C10H9NO3S in P-1; r²SCAN+rVV10; average C Bader charge 0.14 e; average H Bader charge 0.09 e; average O Bader charge -1.31 e; average N Bader charge -1.41 e; average S Bader charge 3.11 e
Tl3YBi2Se6 in No. 12; HSE06 hybrid DFT; computed E_g 1.21 eV
Ba2RhPtZn6 in No. 225; r2SCAN meta-GGA; DOS(E_F) 0.22 per eV per atom
Zr4VGa3 in No. 140; r2SCAN meta-GGA; DOS(E_F) 0.55 per eV per atom
Ba4Gd2Cd3S10 in No. 36; r²SCAN+rVV10; ratio of bulk modulus to shear modulus 2.11; compressional wave velocity 4.08 km s⁻¹; transverse sound velocity 2.20 km s⁻¹; average speed of sound 2.46 km s⁻¹; Debye temperature (Θ_D) 246 K; minimal lattice thermal conductivity (k_min) 0.53 W m-1 K-1
Cs2LuScS4 in P-3m1; r²SCAN+rVV10 shifted to the HSE06 gap; threshold energy for direct absorption of 1 per micrometer 3.76 eV; computed absorption edge offset above E_g 0.96 eV; threshold energy for direct absorption of 10 per micrometer 3.82 eV; direct absorption coefficient at 589 nm 0.00 per μm; η_max of an ideal 0.5 μm thick solar cell (direct transitions only) 0.3 %
scandium(III) selenide (Sc2Se3) in No. 166; r²SCAN+rVV10; volume 24.1 A^3/atom
NbNi14Si in No. 123; r2SCAN meta-GGA; minimum Ni–Ni interatomic distance 2.44 angstrom; shortest Ni–Si bond length 2.48 angstrom; shortest Nb–Ni bond length 2.49 angstrom
C30H22N8O2 in P-1; HSE06 hybrid DFT; computed E_g^dir 2.56 eV; computed band gap with SOC 2.52 eV
La3Mg3PtIn2 in No. 189; r2SCAN meta-GGA; average La Bader charge 1.28 e; average Mg Bader charge 1.27 e; average Pt Bader charge -3.30 e; average In Bader charge -2.17 e
K2ZrS4 in No. 61; r²SCAN+rVV10; formation energy -1.52 eV/atom
Mg6Cu7 in No. 166; r2SCAN meta-GGA; interstitial electron count per f.u. 0.43
Na2OsBr6 in No. 14; HSE06 hybrid DFT; computed E_g 1.52 eV
CsSi(P2O7)F in No. 4; HSE06 hybrid DFT; computed E_g^dir 7.27 eV; computed band gap with SOC 7.27 eV
Cd2B2O5 in P-1; r2SCAN meta-GGA; average Cd Bader charge 1.40 e; average B Bader charge 2.42 e; average O Bader charge -1.53 e
Ca2Fe2O5 in Fmmm; r²SCAN with spin–orbit coupling; anisotropy constant K 0.13 MJ/m³; magneto-crystalline anisotropy energy E_MCA 0.046 meV per magnetic atom
PtV5Te12 in No. 8; r²SCAN+rVV10; total DOS at the Fermi energy calculated with SOC 0.44 per eV per atom
Y6CoAs2 in No. 44; r2SCAN meta-GGA; plasma frequency 1.27 eV; root mean square (RMS) electron velocity on the Fermi surface 1.82 ×10⁵ m/s; λ × ρ_0 61.6 ×10⁻¹⁶ Ω m²; smallest intraband plasma frequency 1.06 eV; max. plasma freq. 1.56 eV; ρλ product along the best axis 41.1 ×10⁻¹⁶ Ω m²
Rb2K3TlF6 in No. 12; r2SCAN meta-GGA; electron effective mass along the b axis 0.36 m0
Pd5Pt2Au5 in C2/m; r2SCAN meta-GGA; absorptive part of the interband relative permittivity at 3 eV 11; absorptive part of the interband relative permittivity at 5 eV 4.9
RbSr2Cr2F11 in I4/mmm; r²SCAN+U shifted to the HSE06 gap; refractive index perpendicular to the c axis at 589 nm 1.49; n_c(589 nm) 1.48
La4SnSiTe2 in P2/m; r²SCAN+rVV10; lanthanum 5d density of states at the Fermi energy per eV per lanthanum atom 0.12; lanthanum 4f density of states at the Fermi energy per eV per lanthanum atom 0.024; tin 5s density of states at the Fermi energy per eV per tin atom 0.00; tin 5p density of states at the Fermi energy per eV per tin atom 0.24; silicon 3p density of states at the Fermi energy per eV per silicon atom 0.13; tellurium 5s density of states at the Fermi energy per eV per tellurium atom 0.00
Sc4PdZn3 in No. 123; r2SCAN meta-GGA; 11 component of the elastic stiffness tensor in Voigt notation 132 GPa; 12 component of the elastic stiffness tensor in Voigt notation 71.2 GPa; 13 component of the elastic stiffness tensor in Voigt notation 69.8 GPa; 33 component of the elastic stiffness tensor in Voigt notation 125 GPa; 44 component of the elastic stiffness tensor in Voigt notation 63.4 GPa; 66 component of the elastic stiffness tensor in Voigt notation 68.0 GPa
CsK4GaO4 in No. 61; r2SCAN meta-GGA; mean Bader basin volume V_Bader of Cs 33.4 Å3; mean Bader basin volume V_Bader of K 20.3 Å3; mean Bader basin volume V_Bader of Ga 9.2 Å3; mean Bader basin volume V_Bader of O 18.9 Å3
WFe4Ge in Imma; r2SCAN meta-GGA; absolute value of the spin moment μ_S at the Fe site (SOC included) 2.56 μB
Be2Sn2AsP3 in No. 5; r2SCAN meta-GGA; 44 component of the elastic stiffness tensor in Voigt notation 66.0 GPa; 55 component of the elastic stiffness tensor in Voigt notation 48.3 GPa; 66 component of the elastic stiffness tensor in Voigt notation 65.4 GPa; 15 component of the elastic stiffness tensor in Voigt notation -12.2 GPa; 25 component of the elastic stiffness tensor in Voigt notation -0.9 GPa; 35 component of the elastic stiffness tensor in Voigt notation 12.3 GPa
Ba2RuO3 in No. 71; r2SCAN meta-GGA; incompressibility 97 GPa
Rb6OBr4 in No. 167; r²SCAN+rVV10; m_e* (DOS) 0.39 m0; conduction-band effective DOS at 300 K 6.1e+18 cm^-3; ΔE to next CB 1.43 eV; density of states effective mass of holes 21 m0; N_v at 300 K 2.4e+21 cm^-3; energy separation between the two highest valence bands 0.00 eV
RhAu3Zn4 in No. 123; r2SCAN meta-GGA; formation energy -0.30 eV/atom
Hf4GeC2P in No. 187; r2SCAN meta-GGA (remark: metallic, and in good metals electrons carry most of the heat); κ_e (Wiedemann–Franz, 300 K) 25 W m-1 K-1; ratio of bulk modulus to shear modulus 1.46; compressional wave velocity 5.47 km s⁻¹; transverse sound velocity 3.27 km s⁻¹; average speed of sound 3.62 km s⁻¹; Debye temperature (Θ_D) 433 K; minimal lattice thermal conductivity (k_min) 1.1 W m-1 K-1
Nb6VAl in Cmmm; r2SCAN meta-GGA; spectral width of the hyperbolic regime 0.00 eV; mean interband ε″ (800–2500 nm) 63
Y3Mg3RhPdCu in No. 174; r2SCAN meta-GGA; n(Cu 3d) per atom summed over filled states 9.8; mean energy of the filled copper 3d states measured from the Fermi level -3.26 eV